DFT results

Calculations on the sodium copper iodide NaCuI6 [P-1] (constrained to the NaAuI6 lattice) with DFT (PBEsol) yield a G_VRH of 3.83 GPa, an E_Hill of 9.55 GPa, a Voigt-Reuss-Hill Poisson ratio ν_VRH of 0.247, a polycrystalline longitudinal elastic wave velocity vl of 1.635 km/s and a transverse sound velocity vt of the polycrystalline aggregate of 0.948 km/s.
With HSE06 hybrid DFT, we obtain for Ta5CuAl4 intermetallic [P4/mmm] a computed band-gap energy of 0.00 eV.
With DFT-LDA, we obtain for CrZn3 [I4/mmm] (spins ferromagnetic) a density of states within about 0.4 eV of the Fermi energy of 0.601 states/eV per atom, a DOS spin polarization near EF of -0.06 % and a largest on-site spin moment of 2.322 μB.
With HSE06 hybrid DFT, we obtain for the lead yttrium niobium oxide Pb2YNbO6 [C2/m] a computed band-gap energy of 3.13 eV.
With HSE06 hybrid DFT, we obtain for U2NiAgSn2 [P-6m2] a net magnetization of 0.90 Bohr magnetons per atom.
Calculations on TaMoCo4Al2 intermetallic [P4/mmm] with DFT (PBEsol) yield a formation enthalpy of -0.34 eV/atom.
With N12, we obtain for Ru3Rh2Co2 intermetallic [C2/m] (remark: doubtful: it includes the strain energy of another functional's geometry) a formation enthalpy of 0.10 eV/atom.
Calculations on BiSb2Te3 [P-3m1] with rev-vdW-DF2 yield a formation enthalpy of -0.15 eV/atom.
Calculations on the chromium indium phosphide Cr6InP [Pm-3] with SevenNet-l3i5 (machine-learned potential) yield a polycrystalline longitudinal elastic wave velocity vl of 7.322 km/s, a transverse sound velocity vt of the polycrystalline aggregate of 3.196 km/s and an elastic-constant Debye temperature TD of 464.4 K.
Calculations on the strontium calcium bismuth selenide Sr2Ca2Bi2Se [I4/mmm] (at 4 gigapascals) with r2SCAN meta-GGA yield a volume strain εV of -8.925 %.
Calculations on the hafnium tantalum platinum sulfide HfTa2Pt2S10 [C2/m] ((001) in-plane biaxial strain of +4.5%) with DFT-LDA yield a density of states within about 0.4 eV of the Fermi energy of 0.342 states/eV per atom.
With HSE06 hybrid DFT, we obtain for Ta5Nb3Mn4In4 [I4mm] a computed band-gap energy of 0.00 eV.